Relaxed structures from a DFT study of these cases:
- (cyclopentadienyl)tris(dimethylamido)zirconium adsorbed on a full inhibitor layer of (dimethylamino)trimethylsilane (bound by SiMe3(NMe2) + H* → SiC3H9* + C2H7N; 2.8 per nm²) on amorphous SiO2 with 4.1 OH per nm²
- the reaction O-H* + ZrCp(NMe2)3 → O-Zr(C5H5)(NMe2)2* + HNMe2 (ZrCp(NMe2)3 = (cyclopentadienyl)tris(dimethylamido)zirconium) at a full inhibitor layer of (dimethylamino)trimethylsilane (bound by SiMe3(NMe2) + H* → SiC3H9* + C2H7N; 2.8 per nm²) on amorphous SiO2 with 4.1 OH per nm²
- the reaction O-[C3H9Si]* + ZrCp(NMe2)3 → O-Zr(C5H5)(NMe2)2* + [C3H9Si]NMe2 (ZrCp(NMe2)3 = (cyclopentadienyl)tris(dimethylamido)zirconium) at a full inhibitor layer of (dimethylamino)trimethylsilane (bound by SiMe3(NMe2) + H* → SiC3H9* + C2H7N; 2.8 per nm²) on amorphous SiO2 with 4.1 OH per nm²
- (cyclopentadienyl)tris(dimethylamido)zirconium adsorbed on a full inhibitor layer of (dimethylamino)trimethylsilane (bound by SiMe3(NMe2) + H* → SiC3H9* + C2H7N; 2.8 per nm²), less one molecule per cell, on amorphous SiO2 with 4.1 OH per nm²
- the reaction O-H* + ZrCp(NMe2)3 → O-Zr(C5H5)(NMe2)2* + HNMe2 (ZrCp(NMe2)3 = (cyclopentadienyl)tris(dimethylamido)zirconium) at a full inhibitor layer of (dimethylamino)trimethylsilane (bound by SiMe3(NMe2) + H* → SiC3H9* + C2H7N; 2.8 per nm²), less one molecule per cell, on amorphous SiO2 with 4.1 OH per nm²
- the reaction O-[C3H9Si]* + ZrCp(NMe2)3 → O-Zr(C5H5)(NMe2)2* + [C3H9Si]NMe2 (ZrCp(NMe2)3 = (cyclopentadienyl)tris(dimethylamido)zirconium) at a full inhibitor layer of (dimethylamino)trimethylsilane (bound by SiMe3(NMe2) + H* → SiC3H9* + C2H7N; 2.8 per nm²), less one molecule per cell, on amorphous SiO2 with 4.1 OH per nm²

They can include metastable forms and reference structures, such as a clean host or a free molecule. Learned potentials proposed many of the starting structures, and made any amorphous part.

A slab (C18H52N2O60Si32Zr), relaxed in r2SCAN+rVV10 with the first 34 atoms held:
165
Lattice="12.0481 0 0 -0.1842 12.0409 0 0 0 30" pbc="T T F"
H 6.495 8.504 6
H 1.397 2.37 6.221
H 5.891 4.253 6.189
H 11.44 11.547 6.235
O 0.269 11.591 6.618
O 0.771 2.226 6.933
O 8.161 3.645 7.092
H 10.633 4.226 7.212
Si 6.606 3.958 7.436
Si 6.571 8.685 7.449
Si 0.771 0.764 7.654
O 7.192 10.182 7.744
H 2.94 4.14 7.884
Si 9.444 3.98 8.027
O 5.941 2.668 8.148
O 7.549 7.546 8.092
O 5.076 8.57 8.086
O 2.237 0.405 8.21
O 6.488 5.182 8.481
O 9.145 0.083 8.704
O 11.695 0.874 8.784
O 9.067 5.368 8.81
O 3.884 10.753 8.875
O 9.703 2.679 8.951
Si 7.654 6.183 8.968
Si 7.948 10.878 9.001
Si 3.326 0.06 9.346
Si 10.2 1.178 9.301
Si 4.285 9.267 9.312
O 8.806 9.659 9.647
O 2.968 8.441 9.835
O 6.863 11.426 10.101
O 5.329 9.28 10.562
O 2.308 11.819 10.685
Si 3 4.308 9.33
O 2.977 5.9 9.494
O 4.467 1.168 9.663
Si 5.352 2.524 9.658
O 4.37 3.754 9.983
O 1.788 3.596 10.138
O 7.309 6.457 10.519
Si 2.829 7.034 10.606
O 6.537 2.652 10.765
O 10.35 1.109 10.905
Si 9.214 9.495 11.212
O 1.402 6.794 11.356
O 10.693 10.046 11.474
O 11.759 3.282 11.593
O 4.129 7.046 11.596
O 9.056 3.198 11.727
Si 1.329 3.331 11.67
O 9.025 7.979 11.71
Si 7.117 11.492 11.714
Si 10.461 2.381 11.919
Si 7.698 7.078 11.949
Si 4.985 8.402 11.92
Si 7.615 2.478 11.958
Si 2.007 0.311 12.124
O 7.913 0.893 12.058
O 8.2 10.379 12.094
O 2.011 1.942 12.197
O 0.309 11.887 12.362
O 6.422 7.949 12.529
O 1.783 4.576 12.638
Si 1.225 6.103 12.835
Si 11.406 10.661 12.788
O 5.901 11.253 12.758
O 4.021 9.269 12.883
O 8.046 5.956 13.043
O 2.75 11.635 13.244
O 0.28 9.427 13.297
O 10.673 1.865 13.422
O 7.11 2.892 13.442
O 11.838 5.995 13.585
O 1.98 7.229 13.755
O 10.327 11.297 13.836
Si 3.375 10.309 13.943
Si 1.163 8.538 14.325
Si 5.92 11.367 14.401
Si 10.208 0.739 14.484
H 1.133 2.274 14.483
H 4.331 3.482 14.528
H 5.366 4.907 14.623
Si 8.429 6.106 14.626
O 6.082 0.89 14.78
O 8.664 1.116 14.83
Si 7.284 1.962 14.776
O 9.781 6.989 14.757
H 6.681 7.463 14.808
O 2.305 9.528 14.876
Si 11.315 6.581 15.048
O 4.521 10.785 14.953
O 7.111 10.564 15.097
C 4.698 4.263 15.2
O 8.793 4.723 15.345
O 7.182 6.853 15.36
O 0.114 7.958 15.399
C 1.138 2.636 15.514
H 0.591 3.581 15.541
H 3.843 4.871 15.504
H 9.346 9.015 15.623
H 8.115 4.138 15.727
H 2.185 2.811 15.768
O 11.026 0.837 15.851
H 2.213 12.032 16.039
O 7.047 2.9 16.077
O 11.554 5.657 16.325
H 0.86 10.984 16.444
H 9.996 10.359 16.546
Si 0.379 1.322 16.585
C 9.251 9.56 16.56
Si 5.595 3.546 16.668
Si 7.556 10.276 16.688
C 1.36 11.914 16.709
H 4.418 1.36 16.795
H 2.746 6.972 16.856
H 6.154 8.221 16.98
H 2.302 4.334 17.085
H 8.563 0.502 17.356
H 9.51 8.867 17.363
C 4.63 2.178 17.485
H 6.694 5.616 17.476
C 6.274 9.18 17.484
H 5.305 9.686 17.504
H 6.819 0.359 17.616
H 0.744 9.068 17.642
H 1.757 11.795 17.72
C 7.584 11.865 17.67
C 2.49 6.446 17.766
H 3.68 2.563 17.864
C 6.084 4.825 17.918
C 2.277 5.05 17.89
H 9.554 5.568 17.955
Zr 0.034 6.15 18.249
H 11.414 10.027 18.174
H 5.177 1.773 18.34
C 11.924 1.876 18.284
H 11.392 2.829 18.266
H 5.19 5.292 18.341
H 6.562 8.972 18.519
C 0.059 9.23 18.475
H 9.285 3.965 18.626
H 11.267 1.121 18.727
H 6.642 4.366 18.738
H 7.755 11.614 18.723
N 11.394 8.017 18.816
H 0.741 1.982 18.941
C 9.599 4.986 18.887
C 2.31 7.026 19.043
C 1.957 4.776 19.236
H 2.402 8.075 19.278
H 0.64 9.613 19.33
N 10.934 5.007 19.469
H 1.72 3.808 19.646
H 8.853 5.409 19.572
H 9.747 9.054 19.635
C 1.969 5.999 19.948
C 10.476 8.275 19.908
H 9.927 7.376 20.184
H 10.711 3.214 20.556
C 10.992 4.266 20.702
H 11.007 8.638 20.803
H 1.747 6.13 20.996
H -0.052 4.296 21.124
H 10.3 4.688 21.445

A slab (C20H59N3O60Si32Zr), relaxed in r2SCAN+rVV10 with the first 34 atoms held:
175
Lattice="12.0481 0 0 -0.1842 12.0409 0 0 0 30" pbc="T T F"
H 6.495 8.504 6
H 1.397 2.37 6.221
H 5.891 4.253 6.189
H 11.44 11.547 6.235
O 0.269 11.591 6.618
O 0.771 2.226 6.933
O 8.161 3.645 7.092
H 10.633 4.226 7.212
Si 6.606 3.958 7.436
Si 6.571 8.685 7.449
Si 0.771 0.764 7.654
O 7.192 10.182 7.744
H 2.94 4.14 7.884
Si 9.444 3.98 8.027
O 5.941 2.668 8.148
O 7.549 7.546 8.092
O 5.076 8.57 8.086
O 2.237 0.405 8.21
O 6.488 5.182 8.481
O 9.145 0.083 8.704
O 11.695 0.874 8.784
O 9.067 5.368 8.81
O 3.884 10.753 8.875
O 9.703 2.679 8.951
Si 7.654 6.183 8.968
Si 7.948 10.878 9.001
Si 3.326 0.06 9.346
Si 10.2 1.178 9.301
Si 4.285 9.267 9.312
O 8.806 9.659 9.647
O 2.968 8.441 9.835
O 6.863 11.426 10.101
O 5.329 9.28 10.562
O 2.308 11.819 10.685
Si 3.034 4.294 9.322
O 3.092 5.893 9.415
O 4.476 1.157 9.662
Si 5.37 2.507 9.664
O 4.388 3.733 9.999
O 1.816 3.614 10.149
O 7.318 6.404 10.533
Si 2.864 7.004 10.531
O 6.548 2.628 10.779
O 10.323 1.082 10.907
O 1.386 6.731 11.14
Si 9.197 9.471 11.218
O 11.729 3.241 11.504
O 10.669 10.014 11.536
O 4.118 7.028 11.572
Si 1.29 3.305 11.651
O 9.004 7.95 11.71
Si 7.109 11.478 11.722
O 9.047 3.173 11.782
Si 10.453 2.349 11.924
Si 4.958 8.395 11.904
Si 7.603 2.449 11.996
Si 7.657 7.074 11.951
Si 1.987 0.281 12.131
O 7.916 0.87 12.069
O 8.177 10.349 12.101
O 1.966 1.922 12.216
O 0.294 11.835 12.346
O 6.409 7.99 12.465
O 1.636 4.583 12.624
Si 1.094 6.131 12.617
Si 11.378 10.65 12.843
O 5.909 11.257 12.796
O 3.999 9.251 12.87
O 11.607 6.216 13.137
O 7.914 6.036 13.163
O 2.705 11.572 13.257
O 10.748 1.863 13.427
O 0.191 9.418 13.436
O 7.079 2.856 13.473
H 4.088 5.168 13.622
O 1.882 7.199 13.563
O 10.346 11.321 13.915
Si 3.347 10.249 13.962
H 5.693 4.714 14.163
Si 1.113 8.427 14.322
Si 5.925 11.354 14.439
Si 10.255 0.784 14.531
C 4.796 5.26 14.451
H 5.038 6.32 14.551
Si 8.124 6.526 14.71
Si 11.181 6.46 14.708
O 8.702 1.142 14.803
O 9.671 6.99 14.832
H 7.244 8.634 14.767
O 6.149 0.853 14.895
Si 7.311 1.986 14.858
H 2.896 2.697 14.895
O 2.304 9.38 14.867
O 4.512 10.753 14.948
O 7.163 7.745 15.143
O 7.132 10.526 15.138
O 0.088 7.657 15.328
H 4.478 2.165 15.445
O 11.381 5.012 15.383
H 1.686 5.119 15.362
H 1.938 0.326 15.463
H 7.583 4.444 15.522
C 3.612 2.759 15.723
O 7.764 5.377 15.79
O 11.031 0.934 15.917
Si 3.959 4.567 15.953
O 7.158 2.968 16.099
H 2.412 6.519 16.135
C 2.33 5.435 16.181
H 1.069 10.912 16.195
H 11.254 4.869 16.332
H 9.895 9.894 16.362
C 1.383 11.937 16.394
H 3.134 2.294 16.584
H 9.54 3.568 16.649
H 0.873 3.164 16.674
H 9.045 8.385 16.658
H 5.891 6.695 16.773
Si 7.537 10.406 16.778
C 9.103 9.425 16.954
Si 0.147 0.857 17.094
H 1.806 5.17 17.1
H 2.226 11.882 17.088
H 9.093 0.37 17.226
H 4.189 6.93 17.208
H 5.709 8.789 17.199
H 7.388 0.784 17.392
C 8.123 0 17.55
N 4.92 4.93 17.462
C 5.113 6.406 17.474
H 5.203 10.439 17.529
H 5.078 1.835 17.621
C 0.652 2.575 17.564
C 6.03 9.732 17.635
C 9.599 3.855 17.69
H 10.301 5.989 17.66
Zr 7.154 3.964 18.019
H 7.972 6.987 17.987
H 9.408 9.466 18.003
H 11.931 3.087 18.141
H 1.556 2.541 18.18
C 10.178 5.057 18.198
H 11.075 10.96 18.338
H 5.398 6.717 18.475
H 3.717 3.59 18.601
H 7.995 11.863 18.63
C 11.397 11.971 18.589
H 5.638 0.535 18.675
C 5.334 1.59 18.653
H 9.202 1.915 18.72
C 4.086 4.611 18.653
H 3.228 5.285 18.717
H 6.212 9.585 18.702
C 9.488 2.952 18.787
H 10.772 0.439 19.11
C 7.815 6.853 19.058
N 6.392 2.446 19.154
H 4.426 1.673 19.269
N 7.303 5.533 19.35
H 0.185 11.885 19.29
H 7.118 7.633 19.396
H 4.68 4.727 19.56
C 10.425 4.885 19.56
H 8.773 7.027 19.564
C 9.982 3.604 19.931
H 10.813 5.638 20.232
H 7.106 0.941 20.441
C 6.808 2 20.468
H 7.654 2.58 20.83
C 7.022 5.432 20.769
H 10.021 3.188 20.928
H 6.57 4.474 21.023
H 6.33 6.225 21.09
H 5.987 2.085 21.195
H 7.943 5.541 21.361

A slab (C15H44N2O60Si31Zr), relaxed in r2SCAN+rVV10 with the first 34 atoms held:
153
Lattice="12.0481 0 0 -0.1842 12.0409 0 0 0 30" pbc="T T F"
H 6.495 8.504 6
H 1.397 2.37 6.221
H 5.891 4.253 6.189
H 11.44 11.547 6.235
O 0.269 11.591 6.618
O 0.771 2.226 6.933
O 8.161 3.645 7.092
H 10.633 4.226 7.212
Si 6.606 3.958 7.436
Si 6.571 8.685 7.449
Si 0.771 0.764 7.654
O 7.192 10.182 7.744
H 2.94 4.14 7.884
Si 9.444 3.98 8.027
O 5.941 2.668 8.148
O 7.549 7.546 8.092
O 5.076 8.57 8.086
O 2.237 0.405 8.21
O 6.488 5.182 8.481
O 9.145 0.083 8.704
O 11.695 0.874 8.784
O 9.067 5.368 8.81
O 3.884 10.753 8.875
O 9.703 2.679 8.951
Si 7.654 6.183 8.968
Si 7.948 10.878 9.001
Si 3.326 0.06 9.346
Si 10.2 1.178 9.301
Si 4.285 9.267 9.312
O 8.806 9.659 9.647
O 2.968 8.441 9.835
O 6.863 11.426 10.101
O 5.329 9.28 10.562
O 2.308 11.819 10.685
Si 3.028 4.291 9.324
O 3.067 5.888 9.447
O 4.474 1.156 9.659
Si 5.365 2.506 9.657
O 4.386 3.733 9.997
O 1.808 3.588 10.128
O 7.337 6.408 10.544
Si 2.866 7.013 10.553
O 6.562 2.615 10.744
O 10.354 1.1 10.905
O 1.403 6.759 11.208
Si 9.178 9.492 11.224
O 10.64 10.054 11.541
O 11.758 3.267 11.558
O 4.126 7.043 11.589
O 9.065 3.2 11.707
Si 1.325 3.305 11.652
O 9.027 7.965 11.699
Si 7.097 11.506 11.721
Si 10.462 2.375 11.913
Si 7.631 2.465 11.947
Si 4.984 8.397 11.922
Si 7.703 7.07 11.965
Si 1.956 0.279 12.112
O 7.953 0.883 12.057
O 8.125 10.338 12.105
O 1.973 1.911 12.201
O 0.26 11.853 12.359
O 6.425 7.945 12.506
O 1.763 4.572 12.598
Si 1.18 6.096 12.673
O 5.861 11.352 12.762
O 4.055 9.248 12.929
Si 11.34 10.671 12.86
O 8.064 6.047 13.167
O 2.66 11.538 13.209
O 11.712 6.036 13.261
O 10.664 1.898 13.434
O 7.114 2.915 13.403
O 0.137 9.422 13.46
O 1.885 7.21 13.638
O 10.291 11.349 13.909
Si 3.321 10.265 13.955
Si 1.078 8.45 14.352
Si 5.832 11.487 14.405
Si 10.193 0.806 14.535
H 7.593 8.657 14.583
Si 8.383 6.481 14.711
H 1.916 0.963 14.818
O 6.08 0.993 14.832
Si 7.282 2.087 14.816
O 8.652 1.18 14.881
Si 11.468 6.226 14.871
O 8.277 8.071 14.928
O 2.264 9.429 14.872
O 4.416 10.903 14.935
O 6.968 10.597 15.131
O 9.898 6.125 15.156
H 7.18 4.716 15.389
O 0.057 7.667 15.362
O 0.199 5.003 15.601
H 1.68 2.467 15.698
O 7.414 5.626 15.712
C 1.81 1.387 15.814
O 11.04 0.963 15.887
O 7.141 3.157 15.974
H -0.083 10.325 16.125
H 2.755 1.208 16.335
H 10.188 3.369 16.374
H 0.39 5.06 16.538
H 4.933 8.994 16.566
Si 0.377 0.664 16.75
H 6.294 7.874 16.756
H 9.27 9.39 16.815
Si 6.963 10.311 16.796
C 0.297 10.86 16.997
H 9.247 11.14 17.028
C 5.878 8.824 17.088
H 1.318 10.525 17.185
H 5.144 4.372 17.258
C 8.746 10.208 17.308
C 9.859 3.387 17.402
H 5.103 11.833 17.439
H 6.816 0.663 17.546
H 4.339 2.83 17.528
H 9.036 1.35 17.698
H 8.597 7.085 17.664
C 6.159 11.733 17.703
Zr 7.499 4.135 17.845
H 11.724 10.558 17.844
C 4.851 3.654 18.043
H 10.33 5.474 18.028
C 9.252 2.326 18.102
H 5.64 8.72 18.15
C 9.951 4.494 18.279
C 0.325 1.474 18.425
H 0.251 2.561 18.37
H 8.848 10.092 18.39
C 8.116 7.061 18.645
H 4.128 4.187 18.677
N 7.14 6 18.741
N 5.996 3.187 18.808
H 7.653 8.042 18.797
H 6.208 11.513 18.774
H 1.259 1.226 18.941
H 11.547 1.119 19.042
C 8.955 2.782 19.408
H 8.912 6.971 19.409
H 4.98 1.495 19.534
C 9.395 4.12 19.523
C 5.588 2.337 19.893
C 6.387 6.159 19.967
H 5.879 7.136 19.996
H 5.631 5.381 20.07
H 8.493 2.202 20.191
H 6.452 1.928 20.415
H 9.288 4.756 20.389
H 4.98 2.89 20.624
H 7.032 6.116 20.864
